Computed values

[DFT (r2SCAN)] Sc2TeO6 (P321): electron mass m* in the basal (ab) plane = 0.83 m_e, c-axis electron effective mass = 1.5 m_e
[r2SCAN+rVV10] Ge2S3 (Pnma): electron m* (∥ b) = 0.41 m_e, c-axis electron effective mass = 0.76 m_e, a-axis electron effective mass = 1.2 m_e
[r2SCAN+rVV10] Y2I3 (C2/m): electron m* (∥ b) = 0.81 m_e, effective electron mass at 5° to the c direction = 1.4 m_e, effective mass of conduction electrons along a direction inclined 5° to the reciprocal lattice vector a* = 2.2 m_e
[DFT (r2SCAN)] K3PO3Se (P2_1/m): electron effective mass along a direction 12° from [10−1] = 0.35 m_e, electron m* (∥ b) = 0.46 m_e, electron effective mass along a direction 5° from [101] = 0.50 m_e
[r2SCAN+U] Sr2GaUO6 (P2_1/c): electron m* (∥ b) = 1.5 m_e, a-axis electron effective mass = 1.9 m_e, out-of-plane (⊥ ab) electron effective mass m* = 12 m_e
[DFT (r2SCAN)] Li2NpZrO6 (R3): electron mass m* in the basal (ab) plane = 4.8 m_e, c-axis electron effective mass = 4.2 m_e
[r2SCAN+rVV10] C12H16Br2MnN8 (C2/c): electron effective mass along a direction 7° from [101] = 2.4 m_e, electron m* (∥ b) = 6.8 m_e, electron effective mass along a direction 6° from [10−1] = 19 m_e
[r2SCAN+rVV10] C20H32CoN6O12 (P-1): effective mass of electrons at an angle of 4° to the crystallographic b axis = 1.9 m_e, effective mass of conduction electrons along a direction inclined 9° to the reciprocal lattice vector a* = 9.9 m_e, effective electron mass at 8° to the c direction = 22 m_e
[r2SCAN+rVV10] Sr6PtAs2N (P2_1/c): effective mass mn* for electrons 5° away from the a axis = 0.57 m_e, conduction-band effective mass at 5° from the normal to the (001) plane = 1.0 m_e, electron m* (∥ b) = 1.1 m_e
[r2SCAN+rVV10] GaSeBr7 (Pc): electron m* (∥ b) = 1.4 m_e, a-axis electron effective mass = 1.6 m_e
[r2SCAN+rVV10] GeSeS (Pmm2): a-axis electron effective mass = 0.20 m_e, c-axis electron effective mass = 0.33 m_e, electron m* (∥ b) = 0.43 m_e
[DFT (r2SCAN)] Cs2RbSmF6 (P2_1/c): conduction-band effective mass at 9° from the normal to the (001) plane = 0.49 m_e, electron m* (∥ b) = 0.50 m_e, effective mass mn* for electrons 9° away from the a axis = 0.51 m_e
[r2SCAN+rVV10] C16H14ClNO (P2_1): effective mass mn* for electrons 2° away from the a axis = 3.6 m_e, electron m* (∥ b) = 13 m_e, conduction-band effective mass at 2° from the normal to the (001) plane = 49 m_e
[r2SCAN+rVV10] C14H12F2N4O4 (Cc): effective electron mass at 8° to the c direction = 14 m_e, effective mass of conduction electrons along a direction inclined 8° to the reciprocal lattice vector a* = 31 m_e, electron m* (∥ b) = 39 m_e
[r2SCAN+U] Bi25FeO39 (R3): electron mass m* in the basal (ab) plane = 0.93 m_e, c-axis electron effective mass = 0.85 m_e
[r2SCAN+rVV10] C20H22F4I2N4O2 (P-1): effective mass mn* for electrons 2° away from the a axis = 1.9 m_e, electron effective mass m* along a direction tilted 3° from the reciprocal axis b* = 4.0 m_e, conduction-band effective mass at 3° from the normal to the (001) plane = 37 m_e
[r2SCAN+U] tetragonal RbCrF3 perovskite (I4/mcm): electron mass m* in the basal (ab) plane = 9.7 m_e, c-axis electron effective mass = 1.3 m_e
[DFT (r2SCAN)] Na3ScAs2Se6 (C2/m): electron m* (∥ b) = 0.36 m_e, effective mass mn* for electrons 2° away from the a axis = 0.38 m_e, conduction-band effective mass at 2° from the normal to the (001) plane = 3.1 m_e
[DFT (r2SCAN)] Pb2(CO3)F2 (Pbcn): a-axis electron effective mass = 0.71 m_e, electron m* (∥ b) = 0.87 m_e, c-axis electron effective mass = 1.7 m_e
[r2SCAN+rVV10] C19H24Cl2N2O9 (P1): a-axis electron effective mass = 2.3 m_e
[DFT (r2SCAN)] Li2ScO2F (Pmmn): a-axis electron effective mass = 0.88 m_e, electron m* (∥ b) = 6.2 m_e, c-axis electron effective mass = 17 m_e
[r2SCAN+rVV10] C10H17NO5S (C2): electron m* (∥ b) = 2.1 m_e, c-axis electron effective mass = 2.5 m_e
[r2SCAN+U+rVV10] C4H8MnN2O6 (C2/c): electron m* (∥ b) = 7.8 m_e, effective mass mn* for electrons 4° away from the a axis = 7.9 m_e, conduction-band effective mass at 4° from the normal to the (001) plane = 15 m_e
[r2SCAN+rVV10] LiHgUCl6 (P312): electron mass m* in the basal (ab) plane = 30 m_e
[r2SCAN+rVV10] Ba3InSe4Br (I4/mcm): electron mass m* in the basal (ab) plane = 0.49 m_e, c-axis electron effective mass = 0.44 m_e
[DFT (r2SCAN)] LiCdInF6 (P4_2nm): electron mass m* in the basal (ab) plane = 0.56 m_e, c-axis electron effective mass = 0.52 m_e
[DFT (r2SCAN)] Li3RhF6 (R-3): electron mass m* in the basal (ab) plane = 9.0 m_e, c-axis electron effective mass = 16 m_e
[r2SCAN+rVV10] SrLaAgS3 (Pnma): electron m* (∥ b) = 0.47 m_e, a-axis electron effective mass = 1.4 m_e, c-axis electron effective mass = 6.8 m_e
[r2SCAN+rVV10] Ba2PoF2 (I4/mmm): electron mass m* in the basal (ab) plane = 0.72 m_e, c-axis electron effective mass = 0.58 m_e
[DFT (r2SCAN)] MnUSe3 (Cmcm): a-axis electron effective mass = 3.0 m_e, electron m* (∥ b) = 6.1 m_e, c-axis electron effective mass = 8.7 m_e
[r2SCAN+rVV10] PtAl2Br4Cl4 (C2/m): electron m* (∥ b) = 1.4 m_e, electron effective mass along a direction 9° from [101] = 31 m_e
[DFT (r2SCAN)] SrCa3(CO3)4 (R32): electron mass m* in the basal (ab) plane = 1.2 m_e, c-axis electron effective mass = 3.2 m_e